Within r2SCAN, RhNiP (space group P4/nmm) is found to have a length of lattice vector a of 3.491 angstrom and a c lattice constant of 5.831 angstrom.
The Zr(Hf) defect in Ga5HfMn2 (space group C2/m, No. 12) (1/4 substitution) was studied in PBEsol (remark: doubtful: it relaxed to a cell whose proportions differ from the given one's by over 8%), where its energy of substitution equals -0.4 eV.
The (10-10) surface of BaInPd (space group P-62m, No. 189) (20.1 Å thick film) was studied in PBEsol, where its surface energy equals 0.7 J m⁻².
The (0 1 0) surface of CsInP2Zn (space group C2/m, No. 12) (8.3 Å thick film) was studied in r2SCAN, where its ionisation energy equals 3.8 eV.